Computed values

HfCoKSe₃ (space group P2₁/m) | r2SCAN | electron effective mass m* 0.64 m0
HfNiTeO₆ (space group P3̄1c) | r²SCAN+U | electron effective mass m* 0.52 m0
CuCaK₂Br₅ (space group Cmc2₁) | r²SCAN+rVV10 | electron effective mass m* 0.35 m0
Zn(NO₃)₂·2H₂O (space group P2₁/c) | r²SCAN+rVV10 | electron effective mass m* 5.80 m0
AgLaCaSe₂S (space group Cmcm) | r²SCAN+rVV10 | electron effective mass m* 0.99 m0
Sc₂Te₃ (space group R3̄m) | r²SCAN+rVV10 | electron effective mass m* 0.52 m0
CaMgBiI (space group R-3m) | r²SCAN+rVV10 | electron effective mass m* 0.39 m0
CeAg2Sc2S6 (space group C2/m) | r2SCAN | electron effective mass m* 44.00 m0